{"formula": "orthorhombic CaAg2ZrF8", "sg": "Pmmm", "xc": "HSE", "calculated E_g (direct) [eV]": 4.59, "calculated E_gap with SO coupling [eV]": 4.46}
{"formula": "monoclinic RbCoPuCl6", "sg": "C2", "xc": "HSE", "calculated E_g (direct) [eV]": 3.51}
{"formula": "orthorhombic BaY2Te4", "sg": "Pnma", "xc": "HSE", "calculated E_g (direct) [eV]": 1.41, "calculated E_gap with SO coupling [eV]": 1.17, "calculated E_g^dir (with SOC) [eV]": 1.17}
{"formula": "tetragonal Al2SiSe", "sg": "I-42d", "xc": "GW (G0W0@r²SCAN)", "calculated E_g (direct) [eV]": 2.25, "QP renormalization factor Z_VBM": 0.76, "quasiparticle weight at the conduction band minimum": 0.79, "calculated E_gap with SO coupling [eV]": 2.05, "calculated E_g^dir (with SOC) [eV]": 2.20}